{"compound": "Br–Sb pair (neutral atoms, isolated)", "system": "head-on approach along the lowest potential curve found, at the stated c.m. energy", "method": "scalar-relativistic PBE0", "remark": "not checked against measurements", "distance of closest approach r_0 at E = 1 eV [Å]": 1.951, "distance of closest approach r_0 at E = 3 eV [Å]": 1.871, "distance of closest approach r_0 at E = 10 eV [Å]": 1.701, "distance of closest approach r_0 at E = 30 eV [Å]": 1.475, "distance of closest approach r_0 at E = 100 eV [Å]": 1.180, "distance of closest approach r_0 at E = 300 eV [Å]": 0.923}
{"compound": "reduced-density amorphous InGaZnO4 (ρ = 4.75 g cm⁻³)", "system": "In atom (neighbours O at 2.09, 2.09, 2.14, 2.16 and 2.52 Å; nearest metal Ga at 3.12 Å; 2.36 Å from the defect) at an O vacancy holding one H (charge 0; as H on metal; the missing O was bonded to 2 In and 1 Ga; nearest metals Ga at 1.8 Å, In at 2.2 Å, In at 2.4 Å, Ga at 3.3 Å and Zn at 3.3 Å)", "method": "DFT (r2SCAN)", "remark": "not checked against measurements; a learned potential made the glass; it may ionize in a larger cell; this method's Ga and In couplings were 30 to 70% too small in two measured radicals; the isotropic part lacks core polarization; this form is never the stable one in HSE06", "a_iso(¹¹⁵In) [MHz]": 842, "smallest-magnitude eigenvalue of the In-115 hyperfine matrix [MHz]": 830, "middle eigenvalue of the In-115 hyperfine matrix (ordered by magnitude) [MHz]": 832, "¹¹⁵In hyperfine coupling tensor principal component (largest in magnitude) [MHz]": 865}